Crystal  Space group  Functional  Theoretical direct band gap [eV]
trigonal Li14Mn2S9  P-3  HSE06  3.92